Computed values

[HSE06 with r²SCAN's spin-orbit shift] WTeS on PtTe2: calculated bandgap of the bottom layer = 0.646 eV, calculated bandgap of the top layer = 1.65 eV
[HSE06 with r²SCAN's spin-orbit shift] 2D heterostructure MgI2/BiTeI: calculated bandgap of the bottom layer = 1.17 eV, calculated bandgap of the top layer = 4.25 eV
[HSE06 with r²SCAN's spin-orbit shift] 2D heterostructure GaTe/MoxW1−xTe2 (x = 0.75): calculated bandgap of the bottom layer = 1.33 eV, calculated bandgap of the top layer = 2.11 eV
[HSE06 with r²SCAN's spin-orbit shift] 2D heterostructure MoxW1−xS2 (x = 0.25)/PtSeS: calculated bandgap of the bottom layer = 2.11 eV, calculated bandgap of the top layer = 2.05 eV
[HSE06 with r²SCAN's spin-orbit shift] 2D heterostructure MoTe2/WSSe: calculated bandgap of the bottom layer = 1.90 eV, calculated bandgap of the top layer = 1.37 eV
[HSE06 with r²SCAN's spin-orbit shift] Mo0.75W0.25Se2 on GeSe: calculated bandgap of the bottom layer = 1.82 eV, calculated bandgap of the top layer = 1.78 eV
[HSE06 with r²SCAN's spin-orbit shift] 2D heterostructure Mg(OH)2/MoxW1−xSe2 (x = 0.75): calculated bandgap of the bottom layer = 1.78 eV, calculated bandgap of the top layer = 4.69 eV
[HSE06 with r²SCAN's spin-orbit shift] 2D heterostructure MgPSe3/MgAl2S4: calculated bandgap of the bottom layer = 3.02 eV, calculated bandgap of the top layer = 3.04 eV